Simulation summary

## CsH3As4O12 in P1, #1
r2SCAN meta-GGA results
average QTAIM atomic volume of Cs: 35.9 Å³
average QTAIM atomic volume of H: 1.7 Å³
average QTAIM atomic volume of As: 6.8 Å³
average QTAIM atomic volume of O: 15.8 Å³

## UTl2RbI8 in P-1, #2
r2SCAN+U results
average QTAIM atomic volume of Rb: 31.8 Å³
average QTAIM atomic volume of Tl: 37.5 Å³
average QTAIM atomic volume of U: 20.8 Å³
average QTAIM atomic volume of I: 53.6 Å³

## SrPd2InGa in P4/nmm
r2SCAN meta-GGA results
average QTAIM atomic volume of Sr: 19.0 Å³
average QTAIM atomic volume of Pd: 24.3 Å³
average QTAIM atomic volume of In: 22.7 Å³
average QTAIM atomic volume of Ga: 17.1 Å³

## MgSrGe2 in Pnma, #62
r2SCAN meta-GGA results
average QTAIM atomic volume of Sr: 20.4 Å³
average QTAIM atomic volume of Mg: 7.7 Å³
average QTAIM atomic volume of Ge: 34.0 Å³

## RhRuMnTi in F-43m, #216
r2SCAN meta-GGA results
average QTAIM atomic volume of Ti: 9.1 Å³
average QTAIM atomic volume of Mn: 10.7 Å³
average QTAIM atomic volume of Ru: 18.5 Å³
average QTAIM atomic volume of Rh: 18.4 Å³

## dicalcium ruthenate in Cmce, #64
r2SCAN meta-GGA results
average QTAIM atomic volume of Ca: 11.9 Å³
average QTAIM atomic volume of Ru: 10.3 Å³
average QTAIM atomic volume of O: 13.2 Å³

## Y6BiAs3S2 in C2/m
r2SCAN meta-GGA results
average QTAIM atomic volume of Y: 15.9 Å³
average QTAIM atomic volume of Bi: 39.7 Å³
average QTAIM atomic volume of As: 33.6 Å³
average QTAIM atomic volume of S: 30.3 Å³

## La6P3TeS2 in C2/m, #12
r2SCAN+rVV10 results
average QTAIM atomic volume of La: 22.9 Å³
average QTAIM atomic volume of P: 32.2 Å³
average QTAIM atomic volume of Te: 39.1 Å³
average QTAIM atomic volume of S: 30.9 Å³

## ScAc3Na4S8 in R-3m, #166
r2SCAN+rVV10 results
average QTAIM atomic volume of Na: 9.8 Å³
average QTAIM atomic volume of Sc: 11.1 Å³
average QTAIM atomic volume of Ac: 24.2 Å³
average QTAIM atomic volume of S: 35.1 Å³

## GaAg in P-6m2, #187
r2SCAN meta-GGA results
average QTAIM atomic volume of Ag: 17.7 Å³
average QTAIM atomic volume of Ga: 16.2 Å³

## Sr2Pd6InP in Pmmn
r2SCAN meta-GGA results
average QTAIM atomic volume of Sr: 19.0 Å³
average QTAIM atomic volume of Pd: 22.3 Å³
average QTAIM atomic volume of In: 21.8 Å³
average QTAIM atomic volume of P: 14.8 Å³

## Ni4PdCu3 in P2/c
r2SCAN meta-GGA results
average QTAIM atomic volume of Ni: 11.0 Å³
average QTAIM atomic volume of Pd: 14.9 Å³
average QTAIM atomic volume of Cu: 11.0 Å³

## K3H5P4O14 in C2/c, #15
r2SCAN meta-GGA results
average QTAIM atomic volume of K: 20.3 Å³
average QTAIM atomic volume of H: 1.3 Å³
average QTAIM atomic volume of P: 2.9 Å³
average QTAIM atomic volume of O: 17.6 Å³

## TiRhLaO6 in C2, #5
r2SCAN meta-GGA results
average QTAIM atomic volume of La: 18.3 Å³
average QTAIM atomic volume of Rh: 10.3 Å³
average QTAIM atomic volume of Ti: 7.0 Å³
average QTAIM atomic volume of O: 13.4 Å³

## Tc2OsO8 in P-3m1, #164
r2SCAN+rVV10 results
average QTAIM atomic volume of Os: 12.0 Å³
average QTAIM atomic volume of Tc: 11.5 Å³
average QTAIM atomic volume of O: 14.9 Å³

## Sr2Pd4AsP3 in P-4m2
r2SCAN meta-GGA results
average QTAIM atomic volume of Sr: 17.4 Å³
average QTAIM atomic volume of Pd: 18.7 Å³
average QTAIM atomic volume of As: 18.8 Å³
average QTAIM atomic volume of P: 19.1 Å³

## ordered Rb0.5Li0.5MnBr3 in C2/c, #15
r2SCAN+U+rVV10 results
average QTAIM atomic volume of Rb: 27.3 Å³
average QTAIM atomic volume of Li: 3.9 Å³
average QTAIM atomic volume of Mn: 15.5 Å³
average QTAIM atomic volume of Br: 42.9 Å³

## MgTiMo(PO4)3 in R3c
r2SCAN+U results
average QTAIM atomic volume of Mg: 5.3 Å³
average QTAIM atomic volume of Ti: 7.1 Å³
average QTAIM atomic volume of Mo: 12.1 Å³
average QTAIM atomic volume of P: 2.8 Å³
average QTAIM atomic volume of O: 15.7 Å³

## LaPbLiCl6 in P-31c, #163
r2SCAN+rVV10 results
average QTAIM atomic volume of Li: 3.7 Å³
average QTAIM atomic volume of Pb: 24.3 Å³
average QTAIM atomic volume of La: 20.9 Å³
average QTAIM atomic volume of Cl: 33.4 Å³

## InZn2TeO6 in C2/c, #15
r2SCAN meta-GGA results
average QTAIM atomic volume of Zn: 10.9 Å³
average QTAIM atomic volume of In: 11.8 Å³
average QTAIM atomic volume of Te: 11.4 Å³
average QTAIM atomic volume of O: 13.6 Å³

## PtN4H6O4 in C2/m, #12
r2SCAN+rVV10 results
average QTAIM atomic volume of Pt: 23.0 Å³
average QTAIM atomic volume of O: 14.8 Å³
average QTAIM atomic volume of N: 10.3 Å³
average QTAIM atomic volume of H: 2.9 Å³

## Pt4ZnSi3 in Pm
r2SCAN meta-GGA results
average QTAIM atomic volume of Pt: 19.9 Å³
average QTAIM atomic volume of Zn: 11.0 Å³
average QTAIM atomic volume of Si: 10.0 Å³

## C16H20CoMo6N6O22 in P-1, #2
r2SCAN+rVV10 results
average QTAIM atomic volume of Co: 8.8 Å³
average QTAIM atomic volume of Mo: 9.2 Å³
average QTAIM atomic volume of C: 10.4 Å³
average QTAIM atomic volume of O: 15.2 Å³
average QTAIM atomic volume of N: 12.3 Å³
average QTAIM atomic volume of H: 4.1 Å³

## ZrRb2IBr5 in I4mm, #107
r2SCAN+rVV10 results
average QTAIM atomic volume of Rb: 29.9 Å³
average QTAIM atomic volume of Zr: 12.7 Å³
average QTAIM atomic volume of I: 46.1 Å³
average QTAIM atomic volume of Br: 38.9 Å³